hydroxylated monoclinic HfO2(-111), with 2.3 terminal OH and 2.3 bridging OH per nm², surface Hf atom (bonded to 6 O, and to O of the adsorbate; 1.6 Å below the adsorbate-free surface's top heavy atom; one of 2 alike) beside intact adsorbed Si(nPr)(OMe)3, coverage 0.76 per nm² | HSE06 ΔSCF on r²SCAN+rVV10 geometries (remark: its lab check passed, but had no case like this; its calibration, in a metal, may not carry over; less sure for a transition metal in a compound) | binding energy Eb of the hafnium 4f7/2 level with respect to the vacuum level of the surface without adsorbates (calibrated to one measured line): 21.41 eV